DFT results

ordered Ga0.6Al0.4P (space group #44), (100)-oriented surface, 5.8 Å thick film; HISS; IP: 6.3 eV